Computed values

| crystal | space group | functional | remark | ΔE_mix vs. C2/m SnWS3Se and C2/m SnReS3Se [meV atom⁻¹] |
|---|---|---|---|---|
| monoclinic Sn2ReWS6Se2 | Cm, #8 | vdW-DF | doubtful: it includes the strain energy of another functional's geometry | 0.524 |